First-principles data

## Na3ScF6 (space group Fm-3m)
SCAN results
computed smallest direct gap: 6.552 eV

## HfZrSe4, sheet, +3% biaxial strain in its plane
rSCAN results
electron affinity: 5.1 eV

## TaSbO5 (space group C2/m)
DFT (PBE) results
volume: 14 Å³/atom

## Cu2ZnTiSe4 (space group I-42m), at 4 GPa
DFT (PBEsol) results
mean electron effective mass: 1.06 m_e